Simulation summary

| Crystal | System | Theory | Remark | Lowest-formation-energy charge state with the Fermi level at the valence band edge of amorphous ZrO2 [e] | Stable charge q with the Fermi energy at the amorphous ZrO2 conduction-band edge [e] |
|---|---|---|---|---|---|
| O vacancy with added H near the amorphous ZrO2/amorphous Al2O3 interface | 0.6 Å into the a-ZrO2 from interface 1 | HISS | one site in one model; shallow levels aren't counted; the passivant doesn't stay bonded at the defect; a nearby site is lower; a lower state of another sort isn't counted; includes a wider rearrangement of the stack; its depth differs with its charge | 3 | -1 |